the conversion of HF and AlCl2(NH2)(H2O) to NH3 and AlFCl2(H2O) in an aqueous medium (1 M in pure H2O, no dissociation, no explicit solvent waters) was studied in ωB97M-V/C-PCM//B3LYP-D4 (remark: checked against only a few measurements), where its Gibbs energy of reaction at 25 °C equals -10.8 kJ/mol. Within rev-vdW-DF2, a lone Ti adatom on F/Si(111) with every first-layer Si atom bearing one F (remark: the same calculation in r2SCAN+rVV10 missed its lab check on metal adatoms; the adatom is metastable, as it's lower once it enters or rearranges the surface; an idealized termination) is found to have an adsorption energy from the free atom (negative if bound) of -2.877 eV. Within HSE06 ΔSCF on r2SCAN geometries, an In atom (neighbours O at 2.13, 2.15, 2.16, 2.18, 2.25 and 2.26 Å; nearest metal In at 3.20 Å; 2.8 Å from the defect) at interstitial H (charge +1; as a hydroxyl; nearest metals In at 2.6 Å, In at 2.7 Å, In at 2.8 Å, In at 2.9 Å and In at 3.0 Å) in indium zinc oxide (amorphous, 5 In per 1 Zn) (remark: not checked against measurements; a learned potential made the glass; without the cell's charged background, about 0.2 eV higher per unit of positive charge) is found to have a core-level In 3d binding-energy shift (relative to its element's mean in the defect-free film) of 0.04 eV. Y incorporated on the Hf sublattice next to Y incorporated on the Hf sublattice in zircon-type hafnium(IV) silicate (in its lowest form at each charge) was studied in HSE06 hybrid DFT (remark: the supercell may bias an open shell's anisotropy; not checked against measurements), where its transition level above the valence band top at a hydrostatic volume change of -1.5% (0/-1) equals 0.521 eV, its transition level above the valence band top at a hydrostatic volume change of +1.5% (0/-1) equals 0.531 eV, its transition level above the valence band top at -2% biaxial strain in the (001) plane (0/-1) equals 0.465 eV, its transition level above the valence band top at +2% biaxial strain in the (001) plane (0/-1) equals 0.547 eV, its transition level above the valence band top at -1% strain under uniaxial stress along [100] in the most favourable orientation (0/-1) equals 0.551 eV and its transition level above the valence band top at +1% strain under uniaxial stress along [100] in the most favourable orientation (0/-1) equals 0.566 eV. Si-precovered Rh(211) (3.7 Si per nm²) with adsorbed SiH$_3$SiH$_2$ (1.07 nm² cell) was studied in rev-vdW-DF2 (remark: this method missed its lab check on clean surfaces; a bond is so stretched that an adsorbate may be little more than its pieces; a pose with a barely broken bond is lower; an adsorbed state may be short-lived), where its formation energy (against SiH4(g) and H2(g)) equals -2.50 eV. Within r2SCAN+rVV10, F-for-H exchanged 4H-SiC(000-1) (9.2 per nm²) starting from one H on every top C (0.98 nm² cell) (remark: a rebuilt layer, which a real surface needn't reach; on the hexagonally stacked one of this polytype's two terraces; this coverage is unstable against its neighbours, or a lower structure was missed; this method missed its lab check on level shifts) is found to have a shift of the vacuum level from the unmodified surface (against the potential deep in the slab) of 3.72 eV. Ca incorporated on the Ti sublattice in anatase (titanium(IV) oxide) was studied in r2SCAN meta-GGA, where its distance from the Ca atom to its nearest neighbour, O (charge 0) equals 2.13 Å and its displacement of the Ca atom from the lattice site (charge 0) equals 0.22 Å. missing O atom with H added, near the boundary of amorphous La$_2$O$_3$ on amorphous SiO$_2$ (0.3 Å into the amorphous SiO2 from interface 1) was studied in HSE06 hybrid DFT (remark: one site in one model; not checked against measurements), where its passivation reaction energy (negative if exothermic) exchanging atoms with H2 molecules (Fermi level at mid-gap of amorphous La2O3) equals -1.36 eV. The reaction O-SiH3* + OH → O-SiH2(OH)* + H (ligand's substitution by a radical; following O-H* + SiH3(NiPr2) → O-SiH3* + HNiPr2; the grafted Si is bonded to one O of the surface) on SiO$_2$(101) (α-cristobalite, 4.9 single silanols/nm²) (1.63 nm² cell) was studied in r2SCAN+rVV10, where its change in the cell's outward dipole (after the step, with any gaseous product gone, from the surface before the step) equals -0.05 e Å. gaseous IrCp(vtms) (name: (cyclopentadienyl)(vinyltrimethylsilane)iridium) was studied in G0W0@ωB97X-D3(BJ)//ωB97X-D3(BJ) (remark: not checked against measurements), where its binding energy of occupied level 13 (counted from the highest, with levels of like energy grouped) equals 13.5 eV, its binding energy of occupied level 14 (counted from the highest, with levels of like energy grouped) equals 13.9 eV, its binding energy of occupied level 15 (counted from the highest, with levels of like energy grouped) equals 13.9 eV, its binding energy of occupied level 16 (counted from the highest, with levels of like energy grouped) equals 14.3 eV, its binding energy of occupied level 17 (counted from the highest, with levels of like energy grouped) equals 14.4 eV and its binding energy of occupied level 18 (counted from the highest, with levels of like energy grouped) equals 15.0 eV. the reaction Pt(CH3)2(cod)(g) + 5/2 chd(g) → Pt(s) + 7/2 C6H6(g) + C2H4(g) + C2H2(g) + 11/2 H2(g) (chd: 1,3-cyclohexadiene, cod: 1,5-cyclooctadiene) was studied in ωB97M-V with measured sublimation enthalpies (remark: this method missed its lab check), where its reaction enthalpy at 298 K equals 1.64 eV. Br-substituted β-Si$_3$N$_4$(10-10) (2.3 N nm⁻² removed from the bare surface, 3 Br added per N removed) (1.32 nm² cell) was studied in HSE06//r2SCAN+rVV10 (remark: a rebuilt layer, which a real surface needn't reach), where its highest occupied level of the slab's upper half (relative to vacuum) equals -6.00 eV and its lowest unoccupied level of the slab's upper half (relative to vacuum) equals -2.16 eV. Ti incorporated on the Hf sublattice in polar orthorhombic hafnium dioxide [#29] (charge +2, spin 1, about C1 symmetry, nucleus: Ti with 7 O at 1.91 to 2.25 Å, part of the defect, 2.25 Å from the atom with the most spin) was studied in HSE06 hybrid DFT (remark: transition-metal guests' couplings missed their lab check; a lower, rearranged state exists; much of the isotropic part may be the PAW potential's error; the electron may be partly the host's own; the orbital term is left out, and may be large), where its isotropic ⁴⁷Ti hyperfine coupling a equals 3.37 MHz. the loss of one H atom from adsorbed Mo(CH$_2$CHCHCH$_2$)$_3$ to the Mo(110) surface, leaving Mo(CH$_2$CHCHCH$_2$)$_2$(CH$_2$CHCCH$_2$)* and H*, at a NH precoverage of 9.1 per nm² (1.75 nm² cell) was studied in optB88-vdW//rev-vdW-DF2 (remark: the same calculation in rev-vdW-DF2 missed its lab check on clean surfaces' barriers; the layer has a lower arrangement that the search missed; it binds differently on the clean surface), where its energy of the transition state less that on the clean surface, both relative to the gas equals 4.44 eV. Within BEEF-vdW on rescaled rev-vdW-DF2 geometries, near-surface diffusion of N deeper into Al/Rh-terminated RhAl(110) (1.3 N atoms/nm², from its most stable site on the surface to that up to 2.15 Å deep) (remark: not checked against measurements) is found to have an overall barrier (without zero-point energy) of 1.90 eV. Within rev-vdW-DF2, RuH2(PF3) adsorbed on Al/Ru-terminated RuAl(110) (remark: this method missed its lab check; a ligand is bound by another atom than usual; some starts fell apart, so it may be short-lived) is found to have a formation energy (against Ru(s), HF(g), PH3(g) and H2(g)) of -2.56 eV. Within r2SCAN+rVV10, anatase TiO2 with 1 Er for Ti and 1 interstitial H in 16 formula units (lowest arrangement found, stress-free, space group Pm, the ideal anatase cell's axes a ≤ b) (remark: not checked against measurements; includes local shifts around the defects) is found to have a mean polar displacement of Ti along a of 0.000 Å, a mean polar displacement of Ti along b of 0.006 Å, a mean polar displacement of Ti along c of 0.004 Å and an ionic polarization from formal charges of 0.2 μC/cm². Within HSE06//r2SCAN+rVV10, the reaction Cl(g) → Cl(surface) on Si$_{0.5}$Ge$_{0.5}$(100) p(2×2) buckled-dimer surface with 8.2 Cl atoms nm⁻² adsorbed on the initially clean surface (1.23 nm² cell) (remark: r2SCAN+rVV10 missed its lab check on metals; a rebuilt layer, which a real surface needn't reach; one random arrangement of the alloy) is found to have a mean reaction energy (from zero up to this coverage) of -3.42 eV. Within r2SCAN meta-GGA, W incorporated on the Al sublattice in α-aluminium oxide [#167] (net spin 2 μB at charge -1 and 1 μB at charge -2) (remark: one charge is never the lowest (negative U); one charge would lose its carrier to a band; a lower state was found; from an extrapolated curve; such values missed their lab check) is found to have a relaxation energy (charge -2, from the geometry of charge -1) of 1.51 eV and a Huang Rhys factor (charge -2, from the geometry of charge -1) of 40. Within rev-vdW-DF2, an ordered monolayer of the phosphonic acid C11H26NO3P (R-PO(OH)2 → RPO3H* + ½ H2, R = 11-aminoundecyl) on bare Al(111) (4.15 molecules per nm², 2 per cell) (remark: not checked against measurements) is found to have a work function of the uncoated surface of 4.23 eV. Within ωB97M-V/SMD//B3LYP-D4, the aqueous-phase reaction AlCl2(H2O)-NHAl(OH)2(H2O) + H2O2 breaking the Al-N bond but not the O-O bond of H2O2 (cluster model of AlN) (explicit solvation by 3 further H2O, 1 mol dm⁻³ etchant, mechanism in which the metal first coordinates the new ligand) (remark: this method missed its lab check; the metal has fewer neighbors than in many solids, so may react far more easily than its film; the metal may hold too few waters; ωB97M-V's barriers on metals are below measured ones; forms with a further bridge, which can be much lower, were left out) is found to have a Gibbs energy barrier at 25 °C (largest rise from the reactants or any minimum reached first) of 77.0 kJ/mol and a log10 of the Eyring rate per bond in s⁻¹ (25 °C, 1 mol/L of etchant) of -0.7. Within PBEsol ΔSCF on r2SCAN+rVV10 geometries, a surface Cu atom (bonded to 9 Cu, and to Al of the adsorbate; level with the adsorbate-free surface's top heavy atom; one of 2 alike) beside the adsorbed product of the step AlHMe2 → AlMe2* + H* on clean Cu(111) surface (coverage 1.14 per nm²) (remark: its lab check passed, but had no case like this; the product may have lower forms) is found to have a core-level Cu 2p3/2 binding energy (from the Fermi level, calibrated to one measured line) of 932.69 eV and a core-level Cu 2p3/2 binding-energy shift (relative to the substrate's own line) of -0.12 eV. Within one-shot HSE06 on r2SCAN+rVV10 orbitals and geometries, a vacuum-separated Hf$_{0.5}$Zr$_{0.5}$O$_2$ (110) slab containing 8 cation layers and constructed from the monoclinic structure (space group P21/c) (Hf and Zr in alternate planes, with 3 HF taken up on each face per 38 Å² cell) (remark: not checked against measurements; sensitive to the arrangement of H; the k-mesh can miss a band edge) is found to have an electron affinity (from the bulk band edge, face with the higher vacuum level) of 3.30 eV and an electron affinity (from the bulk band edge, face with the lower vacuum level) of 3.18 eV. Interstitial O in Al4Sb3As [P-43m] (an ordered alloy, in the growth that favours it most, with chemical potentials relative to the elements of -5.29 eV for O) was studied in r2SCAN+rVV10 with HSE06 band edges (remark: not converged with the cell's size; a lower state may be missing; not checked against measurements), where its formation energy with Fermi level at valence band top (charge -1) equals 3.83 eV. Within DD-PBE0 on r2SCAN geometries, Li_i in amorphous HfSiO$_4$ (Fermi level at mid-gap) (remark: not checked against measurements; a learned potential made the glass) is found to have a most stable charge state of 1 e. a free-standing (101) film of 8 cation layers cut from polar orthorhombic (Pca21) ZrO2 (polar axis c, with 1 × (Cl⁻ added on the positive face and H⁺ added on the negative face) per 37 Å² cell) was studied in LDA on r2SCAN+rVV10 geometries (remark: not checked against measurements; the bare film is only metastable), where its energy change from the bare film (per pair of charges put on the faces, taking up HCl, negative if favorable) equals -3.683 eV. A surface O atom (bonded to In and Zn, and to B of the adsorbate; 0.5 Å below the adsorbate-free surface's top heavy atom) beside the adsorbed product of the step O-H* + O-BCl2* → (O)2BCl* + HCl (earlier: BCl3 binds at O-H and loses Cl as HCl) on amorphous InGaZnO$_4$ with a surface OH density of 6.9 nm⁻² (coverage 0.86 per nm²) was studied in r2SCAN+rVV10 (remark: one small patch, and a learned potential made the glass; the surface is metastable, as it has a lower form; the product may have lower forms), where its bond length O-In equals 2.15 Å, its bond length O-Zn equals 2.25 Å and its bond length O-B (to the adsorbate) equals 1.35 Å. In_As close to the HfO$_2$–InAs(001) interface, InAs In-terminated (8.2 Å into the InAs from interface 1, the upper cation-terminated (001) face of InAs against HfO2, at a site bonded to 4 In) was studied in HSE06 hybrid DFT (remark: one site in one model), where its net spin moment (charge state 0) equals 0.00 μB, its length of the In atom's shortest bond, to In (charge state 0) equals 2.701 Å and its intrinsic atomic orbital (IAO) charge of the In atom (charge state 0) equals -0.14 e. Within r2SCAN-D4//ωB97X-D3(BJ), the reactant complex of the gas-phase ligand exchange Rh(EtCp)(CO)2 + AlH3 → RhH(CO)2 + AlH2(EtCp) (singlet) (remark: not checked against measurements) is found to have an enthalpy at 298 K relative to the separated reactants of -74.3 kJ/mol. Within r2SCAN meta-GGA, the 16 O atoms (those within 4 Å of the defect) at an O vacancy holding one H (charge -1; as H on metal; the missing O was bonded to 4 In; nearest metals In at 1.7 Å, In at 1.8 Å, In at 2.2 Å, In at 2.4 Å and Zn at 3.2 Å) in amorphous multicomponent oxide with In, Ga and Zn cations in a mole ratio of 5:1:3 (remark: not checked against measurements; a learned potential made the glass; it may ionize in a larger cell; metals trap two of the electrons, and in HSE06 such forms are almost never as stable as charge +1; without the cell's charged background, about 0.2 eV higher per unit of positive charge) is found to have a mean initial-state O 1s binding-energy shift (relative to the same atoms without the defect) of -0.04 eV. one Ir adatom at the A step of Ag(111), the step with a square microfacet was studied in r2SCAN+rVV10 (remark: this method missed its lab check on metal adatoms; the adatom is metastable, as it's lower once it enters or rearranges the surface), where its adsorption energy at the step's foot, from the free atom (negative if bound) equals -4.513 eV. the reaction SiH2F2* → SiH2F* + F* on Ir(100) was studied in optB88-vdW//rev-vdW-DF2 (remark: the same calculation in rev-vdW-DF2 missed its lab check; it probably has a faster way to split; only an estimate, as no saddle converged; a reactant or product has no intact minimum), where its energy of the transition state relative to the gas-phase reactant equals -0.28 eV.